DFT results

Formula & Symmetry & System & Functional & Remark & Result \\
\hline
Gd$_{2}$O$_{3}$ (gadolinium oxide) & - & thin film exposing the (0001) face, t ≈ 12 Å, outermost O atoms replaced with Se & LAK & - & highest spin magnetic moment among all atomic sites 6.731 Bohr magnetons \\
scheelite-type calcium molybdate & - & (101) surface plane, 14.2 Å thin film & AM05 & doubtful: it includes the strain energy of another functional's geometry & surface energy γ 0.6 J/m² \\
PtFe$_{3}$ & P6$_{3}$/mmc & - & r2SCAN meta-GGA & without LO-TO splitting & maximum zone-center phonon frequency (no LO-TO splitting) 284 cm^-1 \\
Ga$_{3}$InN$_{2}$Sb$_{2}$ & C2 & Cd-on-In substitution, substituted fraction x = 1/4 & HSE06 hybrid DFT & - & electronic density of states near the Fermi level (within about 0.4 eV) 0.123 states/eV per atom \\